Simulation summary

Formula	Symmetry	Case	Method	Remark	Result
HgGaSbTe	#160	-	DFT (LDA)	-	computed energy gap between occupied and unoccupied states 0.000 eV
Ta3NbNi4	I4mm	-	DFT-r2SCAN	-	bulk modulus B 222 GPa
Ga3AlB4N8	#156	silicon substituting for boron (SiB) (site 2 of 4), 8.33% Si	TASK	doubtful	total spin magnetic moment of the cell 0.363 Bohr magnetons; maximum local spin moment 0.041 Bohr magnetons
Cs2RhBr5	P4/mmm	-	BEEF-vdW	-	electronic density of states near the Fermi level (within about 0.4 eV) 0.963 states/eV per atom
VPt12Pd3	#123	-	DFT-PBEsol	-	E_f -0.16 eV atom⁻¹
TaCoCuAl	#216	-	DFT-r2SCAN	-	unit-cell edge length a 5.958 Å
MgNi3	P63/mmc	(0001) surface, 6.2 Å film	SOGGA	-	electronic density of states near the Fermi level (within about 0.2 eV) 1.333 states/eV per atom; spin polarisation in the vicinity of the Fermi level -69.89 %; maximum local spin moment 0.578 Bohr magnetons
Sc3RuGa2Al3	P-62m	(10-10) surface, 17.2 Å film	HSEsol	-	computed energy gap 0.00 eV
Zr3Nb2Ge3	#193	neutral germanium monovacancy (VGe), 32-atom cell, from the pure elements	DFT-PBEsol	-	E_form 4.01 eV
Sr2Ag2In	#15	(010) face, 6.1 Å film	DFT-r2SCAN	-	workfunction 2.79 eV
NdCoSb2	#129	(100) face, 4.3 Å film	DFT-PBEsol	doubtful: the cells may be in different spin or electronic states, so their differences needn't come from the stated change	spin polarisation in the vicinity of the Fermi level 79.47 %
ScCoCuIn	#216	(110) face, 4.4 Å film	DFT-PBEsol	-	average nearest-neighbor distance ⟨d_NN⟩ 2.423 Å; distance between the top and bottom atomic planes of the slab 2.503 Å; minimum distance between any two atoms 2.272 Å
In2Sn	#12	-	DFT-r2SCAN	-	E_f 0.08 eV atom⁻¹
2H-ScCuO2	-	iridium substituting for copper (IrCu), 1 in 8	DD-r2SCANH	-	computed energy gap between occupied and unoccupied states 2.129 eV; total spin magnetic moment of the cell 2 Bohr magnetons
AgMnO2	#12	(100) face, 10.7 Å film	DFT (LDA)	not the ground state	electronic density of states near the Fermi level (within about 0.2 eV) 0.098 states/eV per atom; spin polarisation in the vicinity of the Fermi level 58.51 %; maximum local spin moment 3.549 Bohr magnetons
Cd2Zn4S3Se3	#25	neutral selenium monovacancy (VSe) (site 2 of 3), 24-atom cell	DFT-HSE06	-	computed width of the largest electronic gap close to E_F 1.921 eV; computed energy gap between occupied and unoccupied states 1.921 eV